DFT results

formula & space group & case & functional & remark & result \\
\hline
HfO2 & - & recoiling O atom, monoclinic baddeleyite structure, axes a < b < c, β = 99°, bonded to 3 Hf, 192-atom cell at 0 K, kicked about 3° off [100], 34° from pointing at a bonded neighbour, on a line that passes 1.1 Å from the O atom 2.8 Å ahead, one trajectory after a recoil of 27.1 eV & r2SCAN molecular dynamics & - & E$_{pot}$(t = 2.49 fs) − E$_{pot}$(perfect crystal) 2.12 eV; E$_{pot}$(t = 3.74 fs) − E$_{pot}$(perfect crystal) 5.08 eV; E$_{pot}$(t = 5.69 fs) − E$_{pot}$(perfect crystal) 10.41 eV; E$_{pot}$(t = 8.66 fs) − E$_{pot}$(perfect crystal) 10.19 eV; E$_{pot}$(t = 12.74 fs) − E$_{pot}$(perfect crystal) 9.13 eV; E$_{pot}$(t = 18.56 fs) − E$_{pot}$(perfect crystal) 10.53 eV \\
Si$_3$N$_4$ & - & N knock-on, β-Si3N4 structure, on a threefold axis, bonded to 3 Si, 182-atom cell at 0 K, kicked about 3° off [10-10], 6° from pointing at a bonded neighbour, on a line that passes 0.2 Å from the Si atom 1.7 Å ahead, one trajectory after a recoil of 46.9 eV & PBEsol on r2SCAN geometries & not checked against measurements & maximum potential energy along the trajectory relative to the perfect crystal 34.31 eV \\
Si$_2$N$_2$O & - & Si knock-on, sinoite structure, axes c < b < a, bonded to 3 N and 1 O, 200-atom cell at 0 K, kicked about 3° off [-100], 15° from pointing at a bonded neighbour, on a line that passes 0.2 Å from the Si atom 3.1 Å ahead, one trajectory after a recoil of 27.1 eV & r2SCAN molecular dynamics & - & E$_{pot}$(t = 3.3 fs) − E$_{pot}$(perfect crystal) 6.71 eV; E$_{pot}$(t = 4.98 fs) − E$_{pot}$(perfect crystal) 11.71 eV; E$_{pot}$(t = 7.77 fs) − E$_{pot}$(perfect crystal) 9.22 eV; E$_{pot}$(t = 11.31 fs) − E$_{pot}$(perfect crystal) 10.70 eV; E$_{pot}$(t = 16.22 fs) − E$_{pot}$(perfect crystal) 11.94 eV; E$_{pot}$(t = 24.4 fs) − E$_{pot}$(perfect crystal) 15.19 eV \\
cubic InP & F$\bar{4}$3m & P knock-on, bonded to 4 In, 144-atom cell at 0 K, kicked about 3° off [-1-1-1], 3° from pointing at a bonded neighbour, on a line that passes 0.1 Å from the In atom 2.5 Å ahead, one trajectory after a recoil of 17.2 eV & PBEsol on r2SCAN geometries & not checked against measurements; may be off, as a trajectory didn't conserve energy well & maximum potential energy along the trajectory relative to the perfect crystal 13.02 eV \\
InGaAs$_2$ & - & Ga knock-on, CuAu-ordered zinc blende structure, bonded to 4 As, 144-atom cell at 0 K, kicked along [-0.75 1 0.93], 65° from pointing at a bonded neighbour, on a line that passes 2.0 Å from the In atom 3.6 Å ahead, one trajectory after a recoil of 8.29 eV & HSE06 on r2SCAN geometries & not checked against measurements & maximum potential energy along the trajectory relative to the perfect crystal 7.40 eV \\